Compound	Symmetry	System	Functional	Remark	Result
low-density a-InGaZnO4 model with ρ = 5.24 g·cm⁻³	-	O atom (bonded to 2 Ga and 1 Zn; 3.86 Å from the defect) at an O vacancy holding two H (charge +2; as one H on metal and a hydroxyl; the missing O was bonded to 2 Ga and 1 Zn; nearest metals Ga at 1.8 Å, Zn at 2.0 Å, Ga at 2.7 Å, Zn at 3.1 Å and Zn at 3.6 Å)	DFT-r2SCAN	not checked against measurements; a learned potential made the glass; without the cell's charged background, about 0.2 eV higher per unit of positive charge; with the core hole its sign may differ	initial-state contribution to the O 1s binding energy shift from the average over O atoms in the defect-free film 0.54 eV; ΔE_B(O 1s, initial state) with respect to the same site in the defect-free cell 0.21 eV
wurtzite aluminum nitride	P63mc	substitutional Si impurity at the N site (Si_N), total spin moment of 2 μB in the +3 charge state and 3 μB in the +2 charge state	DFT-r2SCAN	one charge is never the lowest (negative U); the spin is unsure; a lower electronic state was found; one vibration describes it poorly; such barriers missed their lab check, and real ones can be far lower	Marcus barrier height for electron trapping at the defect with charge +3 0.79 eV; height of the crossing point above the initial-state minimum in the configuration coordinate diagram, hole capture at q = +2 0.20 eV; activation barrier for capture of a hole at charge +2, Marcus model 0.14 eV